Computed values

r2SCAN+rVV10 run on hydroxylated α-cristobalite SiO2(101) (single silanols, 4.9 OH/nm²), loss peak (mostly the symmetric O-H stretch of hydrogen-bonded OH2 bonded to La) in the infrared difference spectrum (after less before, reacting groups only, field normal to the surface, 20 cm-1 line width) of the step La-O-H* + HfCl4 → La-O-HfCl3* + HCl (earlier: LaCp3 binds at O-H and loses Cp as CpH, then H2O replaces the grafted group's Cp with OH, releasing CpH (twice)), slab model with a cell area of 1.6 nm² (remark: such values missed their lab check in r2SCAN+rVV10; other bonds also changed, which the equation doesn't show; the product may have lower forms) finished: harm. freq. = 3598 1/cm